Computed values

compound, case, functional, remark, Bader charge of Sr [e], net spin moment [μB]
an extra Sr atom in amorphous Si2N2O, "charge +1, mean over cells' lowest sites", r²SCAN, a learned potential made the glass; charge or spin leaves the guest in some cells; the guest binds to a flaw of the glass in some cells, 1.65, 1